Simulation summary

| compound | system | method | remark | result |
|---|---|---|---|---|
| amorphous In-Ga-O with In:Ga = 2:1 | O atom (bonded to 2 In and 2 Ga at 1.98 to 2.27 Å), non-defective cell, melt-quench realization 6 | HSE06 on r2SCAN geometries | such values missed their lab check; a learned potential made the glass | quadrupole coupling C_Q of ¹⁷O 2.11 MHz |
| monoclinic HfO2(-111) hydroxylated to 2.3 bridged and 2.3 terminal OH groups/nm² | N atom (bonded to 2 H and C, and to Hf of the surface; donating an H bond to O) of intact adsorbed tBuNH2, coverage = 0.76/nm2 | r2SCAN on r2SCAN+rVV10 geometries | - | Bader charge of N (ground state) -1.26 e; Bader charge of N (with the core hole, counting its charge) -1.27 e; adsorbate's gain of Bader electrons with the core hole (which overstates the charge transfer) 0.17 |
| the reaction CCCH2O* + O* → CCCHO* + OH* on Ir(100) | - | optB88-vdW//rev-vdW-DF2 | not checked against measurements | reaction energy (each species adsorbed separately) -0.34 eV |
| cubic BAs | Be substituting for B, lowest-energy structure taken separately for each charge | DD-r2SCAN | not checked against measurements | isotropic principal value of the elastic dipole (positive if it expands the crystal) (charge -1, Fermi level at the valence band top) 4.9 eV |